Simulation summary

[r2SCAN] Mg4PdAu3 (R-3m): mean atomic volume = 17.0 Å^3/atom